Calculated properties

a-Ga-Zn-O (cation ratio Ga:Zn = 5:1), O atom (bonded to 3 Ga at 1.86 to 1.87 Å), defect-free, quenched sample 1
functional: r²SCAN
remark: such values missed their lab check; a learned potential made the glass
quadrupole coupling C_Q of ¹⁷O: 5.81 MHz
field-gradient asymmetry η: 0.25

diamond-cubic Ge in Fd-3m, interstitial P
functional: G0W0@r2SCAN + r2SCAN relaxation energies
remark: an unsure finite-size correction; a lower state may be missing; spin-orbit coupling matters here, and is left out; a charge may not be stable; not converged with the cell's size; not checked against measurements
transition level above valence band (+1/0): 0.47 eV
transition level above valence band (0/-1): 0.59 eV

nickel interstitial embedded in the layer of an unsupported 2H-MoS2 monolayer
functional: rev-vdW-DF2
remark: the same atoms are lower as another defect; not checked against measurements
formation energy when neutral (from fcc Ni): 6.35 eV

non-crystalline Ga2O3, O atom (bonded to 3 Ga; 3.14 Å from the defect) at an O vacancy (charge +2; the missing O was bonded to 4 Ga; nearest metals Ga at 1.9 Å, Ga at 2.1 Å, Ga at 2.4 Å, Ga at 2.6 Å and Ga at 3.1 Å)
functional: r²SCAN
remark: not checked against measurements; a learned potential made the glass; without the cell's charged background, about 0.2 eV higher per unit of positive charge; with the core hole its sign may differ
initial-state O 1s binding-energy shift (relative to its element's mean in the defect-free film): 0.38 eV
initial-state O 1s binding-energy shift (relative to the same atom without the defect): -0.05 eV

Co (0001), bare, reaction [C4H9S]* + MoO2Cl2 → Cl* + [C4H9S]MoO2Cl at a full inhibitor layer of butanethiol (bound by BuSH → C4H9S* + ½ H2; 6.1 per nm²), 1.47 nm² cell
functional: rev-vdW-DF2//r2SCAN+rVV10
remark: not checked against measurements; from a constrained structure, not a true saddle; the top may be a constrained point on the way into the layer
transition-state energy (relative to the separated reactants): 2.36 eV

HfO2(001) (monoclinic, clean surface), Si atom (in SiH3; bonded to 3 H, and to O of the surface) of reacted SiH4 (split into SiH3 (on Hf and O) and H (on Hf)), coverage 0.95 per nm²
functional: r2SCAN ΔSCF on r2SCAN+rVV10 geometries
remark: its lab check passed, but had no case like this; the surface is metastable, as it has a lower form; other products may be lower
core-level Si 2p3/2 binding energy (from the vacuum level of the adsorbate-free surface, calibrated to one measured line): 107.55 eV

Ru (0001), bare, reaction Ru(tmm)(CO)3 → Ru(tmm)(CO)3* (between the inhibitors; Ru(tmm)(CO)3 = tricarbonyl(trimethylenemethane)ruthenium) at a full inhibitor layer of benzaldehyde (bound by benzaldehyde → C7H5O* + ½ H2; 2.5 per nm²), less one molecule per cell,, 1.57 nm² cell
functional: rev-vdW-DF2//r2SCAN+rVV10
remark: not checked against measurements; the inhibitors move aside, over an unknown barrier; the top may be a constrained point on the way into the layer
transition-state energy (relative to the separated reactants): -0.14 eV
activation barrier (from the adsorbed state): 0.51 eV

bare (110)-oriented tungsten surface, surface W atom (bonded to 10 W, and to Si and I of the adsorbate; 0.1 Å above the adsorbate-free surface's top heavy atom; one of 2 alike) beside reacted SiH2I2 (split into SiH2 (on W) and 2 × I (on W)), coverage 0.88 per nm²
functional: r2SCAN+rVV10
remark: other products may be lower
shortest bond length W-W: 2.72 Å
longest bond length W-W: 3.27 Å
bond length W-Si (to the adsorbate): 2.49 Å
bond length W-I (to the adsorbate): 2.87 Å

VSi2 in P6222, Ti on V's site
functional: r²SCAN
relaxation volume (243-site supercell): 4.2 Å³
distance from the defect atom to the nearest Si atom: 2.52 Å
Bader charge of the Ti defect atom: 1.22 e

a-InGaZnO4 at a low density of 5.53 g/cm³, O atom (bonded to 1 In, 2 Ga and 1 Zn; 3.68 Å from the defect) at interstitial H (charge -1; as a hydroxyl; nearest metals Ga at 2.4 Å, Ga at 2.5 Å, Zn at 2.5 Å, Zn at 2.7 Å and In at 2.9 Å)
functional: r²SCAN
remark: such values missed their lab check; a learned potential made the glass; metals trap two of the electrons, and in HSE06 such forms are almost never as stable as charge +1; includes a lasting rearrangement of the glass
quadrupole coupling C_Q of ¹⁷O: 1.85 MHz
field-gradient asymmetry η: 0.11

Mo (110), bare, MoCl5 adsorbed on a full inhibitor layer of methanethiol (bound by MeSH → CH3S* + ½ H2; 7.8 per nm²), 1.54 nm² cell
functional: r2SCAN+rVV10
remark: not checked against measurements; the adsorbed precursor is ionized, so this holds only at about one per cell
molecular adsorption energy (negative if bound): -2.62 eV

amorphous In-Ga-Zn-O (In:Ga:Zn = 5:1:6), H atom (of a hydroxyl; nearest O at 1.015 and 1.56 Å; its O has Zn at 1.98 Å (which has 3 O), In at 2.21 Å (6 O), In at 2.23 Å (6 O)) at an O vacancy holding two H (charge +2; as one H on metal and a hydroxyl; the missing O was bonded to 1 In, 1 Ga and 1 Zn; nearest metals Zn at 1.7 Å, Ga at 2.0 Å, In at 2.8 Å, Zn at 3.3 Å and Zn at 3.3 Å)
functional: LAK on r2SCAN geometries
remark: such values missed their lab check, which had only other elements; a learned potential made the glass
quadrupole coupling C_Q of ²H: 0.154 MHz
field-gradient asymmetry η: 0.04

shandite-type Rh3Pb2Se2, r2SCAN structure
functional: LAK + Boltzmann transport with a constant mean free path
remark: the same calculation in r2SCAN missed its lab check; the mean Hall coefficient's sign depends on the scattering that is assumed
apparent carrier density from the size of the mean Hall coefficient at 295 K: 2.20 ×10²² cm⁻³
Hall mobility at 295 K per nm of mean free path: 1.00 cm²/(V s)

reaction Cu(acac)2* → Cu(acac)* + acac* on Al-terminated θ-CuAl2(001) precovered with 3.8 CH3 per nm², 1.83 nm² cell, acac: acetylacetonate
functional: RPBE//rev-vdW-DF2
remark: the barrier may be far too high, as the path may not begin at the reactant's lowest pose; the surface itself rearranges; the layer rearranges into a higher form than its reference, and a lower one may exist; the search may have missed a lower arrangement of the layer; an earlier saddle may be higher; the clean surface's value is doubtful; it binds differently on the clean surface
energy of the transition state less that on the clean surface, both relative to the gas: 1.27 eV

an O vacancy near the interface of amorphous SiO2 on monolayer MoS2, 2.5 Å into the amorphous SiO2 from interface 1, total charge 0, reaction: Si-Si + H2 → Si-H + H-Si
functional: r2SCAN+rVV10
remark: one path at one site in one model; not checked against measurements
forward barrier: 1.88 eV
reverse barrier: 3.45 eV
reaction energy (final less initial state): -1.57 eV

bare (110)-oriented tantalum surface, ordered monolayer of the phosphonic acid C12H27O3P (R-PO(OH)2 → RPO3H* + ½ H2, R = dodecyl), 3.72 molecules per nm², 2 per cell
functional: rev-vdW-DF2
remark: this kind of calculation missed its lab check
monolayer thickness (from the uncoated surface's top atom to the molecules', not counting H): 13.4 Å

O vacancy occupied by a single H atom in amorphous In-Sn-Zn-O (In:Sn:Zn = 3:1:2), mean over sites, Fermi level at the conduction band minimum, against ½O2 and ½H2
functional: DD-PBE0
remark: a learned potential made the glass; not checked against measurements; some of its traps are shallow in r2SCAN, and may ionise in a larger cell
formation energy (charge -1): 4.32 eV

N2H4 on clean Cu(111), coverage 1.14 per nm², intact
functional: rev-vdW-DF2
remark: the same calculation in r2SCAN+rVV10 missed its lab check
adsorption energy (negative if bound): -0.80 eV

gas-phase electron-impact dissociative ionization C2F3I + e⁻ → I⁺ + C2F3 + 2e⁻, parent molecule: trifluoroiodoethylene
functional: PBE0-D3(BJ)//ωB97X-D3(BJ)
thermochemical threshold energy at 0 K: 13.23 eV

the gas-phase ion-pair formation e⁻ + GaMe2(PH3) → GaMe(PH3)⁺ + CH3⁻ + e⁻
functional: PBE0-D3(BJ)//ωB97X-D3(BJ)
remark: not checked against measurements
thermochemical threshold energy at 0 K: 8.54 eV

sodium platinum oxide (NaPt3O4) in Pm-3n, #223, r2SCAN structure
functional: PBEsol
product ρλ of resistivity and mean free path (constant mean free path): 21.8 ×10⁻¹⁶ Ω m²

free pair of neutral selenium and bromine atoms, lowest electronic state found, relative to the separate atoms
functional: scalar-relativistic PBE0
remark: not checked against measurements
interaction energy (1.3 Å apart): 40.05 eV
interaction energy (1.4 Å apart): 25.07 eV
interaction energy (1.5 Å apart): 15.00 eV
interaction energy (1.6 Å apart): 8.306 eV
interaction energy (1.8 Å apart): 1.091 eV
interaction energy (2 Å apart): -1.716 eV

a free-standing (110) film of 8 cation layers cut from polar orthorhombic (Pca21) ZrO2, polar axis c, bare
functional: HSE06 on r2SCAN+rVV10 geometries
remark: this method missed its lab check; the k-mesh can miss a band edge
ionisation energy (from the bulk band edge, mean of both faces): 6.78 eV

zinc-blende BP in F-43m, #216, W_i
functional: r²SCAN
distance from the W atom to its nearest neighbour, B (charge 0): 2.08 Å